r2SCAN+U predicts that MnTaO3F [Pmn2_1, orthorhombic] has a lesser of the donor's d share of the valence edge and the acceptor's d share of the conduction edge of 63 %.
r2SCAN+U predicts that CdFeMo2O8 [I-4, tetragonal] has a lesser of the donor's d share of the valence edge and the acceptor's d share of the conduction edge of 57 %.
r2SCAN+U predicts that CoV2O5F2 [Pnc2, orthorhombic] has a lesser of the donor's d share of the valence edge and the acceptor's d share of the conduction edge of 80 %.
r2SCAN+U gives MnThNb2O8 [C2, monoclinic] a lesser of the donor's d share of the valence edge and the acceptor's d share of the conduction edge of 37 %.
r2SCAN+U predicts that MnZrV2O8 [I-4m2] has a lesser of the donor's d share of the valence edge and the acceptor's d share of the conduction edge of 56 %.
r2SCAN+U gives FeNb2O6 (iron(II) niobate) [C2/m, monoclinic] a lesser of the donor's d share of the valence edge and the acceptor's d share of the conduction edge of 71 %.
r2SCAN+U+rVV10 predicts that Mn2Mo2O7F2 [Imm2, orthorhombic] has a lesser of the donor's d share of the valence edge and the acceptor's d share of the conduction edge of 45 %.
r2SCAN+U predicts that Li2CoW2O8 [P-1, triclinic] has a lesser of the donor's d share of the valence edge and the acceptor's d share of the conduction edge of 45 %.